DFT results

monoclinic ZrO2, chlorine atom occupying an oxygen lattice site complexed with a hafnium atom occupying a zirconium lattice site, charge 0, spin 1/2, on the O site with 3 Zr at a mean 2.09 Å, about C1 symmetry, nucleus: Zr with 7 O at 2.06 to 2.29 Å, 3.12 Å from the atom with the most spin
functional: HSE
remark: not checked against measurements
C_Q(⁹¹Zr): -8.26 MHz
quadrupole asymmetry parameter: 0.71

HfZrO4 in No. 7, silicon atom occupying a hafnium lattice site complexed with a native oxygen interstitial, polar orthorhombic phase, Hf and Zr in alternate (001) planes, charge -1, spin 1/2, about C1 symmetry, nucleus: Zr with 8 O at 2.10 to 2.39 Å, 2.14 Å from the atom with the most spin
functional: r²SCAN on HSE06 geometries
remark: this charge is never the stable one; the sign means little, as η is near 1
C_Q(⁹¹Zr): 36.8 MHz